Computed values

Task: estimate the r²SCAN result for a (101)-oriented surface of Ni2CaP2 (space group I4/mmm, no. 139) (terminated by half a layer of Ca over Ni).
Answer: work function Φ 2.32 eV

Q: What does r²SCAN give for a (001)-oriented surface of MnNdGeH (space group P4/nmm, no. 129) (terminated by Nd over Ge)?
A: The work function Φ is 2.58 eV.